DFT results

With hybrid DFT (HSE06), we obtain for Au on Si's site next to Te on Si's site in diamond cubic Si (Fd-3m) (charge 0, spin 1/2, about Cs symmetry, nucleus: Te with 3 Si at 2.56 to 2.57 Å and 1 Au at 2.75 Å, part of the defect, 2.75 Å from the atom with the most spin) (remark: the isotropic part lacks core polarization; in a test radical the isotropic part was over 25% off the all-electron value) a smallest-magnitude principal value of the ¹²⁵Te hyperfine tensor of 68.4 MHz, a tellurium-125 hyperfine principal value, middle by magnitude of 69.1 MHz and a ¹²⁵Te hyperfine coupling, principal component largest in absolute value of 75.6 MHz.